elemental mercury (P6/mmm) by r²SCAN+rVV10 -> ΔE$_{f}$ -0.01 eV per atom
TiTaNb2 (Fm-3m) by DFT-r2SCAN -> elastic shear modulus 24 GPa, Young's modulus (Y) 68 GPa
TaBP$_{2}$O$_{9}$ (I$\bar{4}$c2) by DFT-r2SCAN -> ΔE$_{f}$ -2.61 eV per atom
Sr$_{2}$C$_{12}$HF (P$\bar{6}$m2) by DFT-r2SCAN -> electrical resistivity of a square nanowire 8 nm wide at 300 K (r2SCAN, with any SOC correction) 13.5 μΩ cm, τ$_{Drude}$ (300 K, r2SCAN, SOC-corrected where applicable) 23.6 fs, r2SCAN Ziman electron-phonon resistivity at 77 K, SOC-corrected where applicable 1.11 μΩ cm, Drude plasma frequency from r2SCAN, SOC-corrected where applicable 4.70 eV, (1/ρ)(dρ/dT) of the phonon-limited resistivity at 300 K in r2SCAN with any SOC correction 0.567 % per K, ratio of the largest to the smallest principal resistivity 33.88
ZrPo$_{3}$ (P2$_{1}$/m) by r²SCAN+rVV10 -> ρ$_{calc}$ 9.24 g/cm^3, energy relative to the most stable decomposition products 1 meV atom⁻¹, atomization energy per atom 3.90 eV per atom, electronic density of states at the Fermi level N(E$_{F}$) 0.329 per eV per atom
LaSc$_{3}$Te$_{6}$ (Cmc2$_{1}$) by DFT-HSE06 -> theoretical electronic band gap 1.16 eV
Na2Pb2Te3 (R-3m) by r²SCAN+rVV10 -> ρ$_{calc}$ 6.09 g/cm^3, energy relative to the most stable decomposition products 43 meV atom⁻¹, atomization energy per atom 2.99 eV per atom
tellurium dioxide (P2$_{1}$/c) by HSE06+D3 -> net magnetization 0.00 μ_B/atom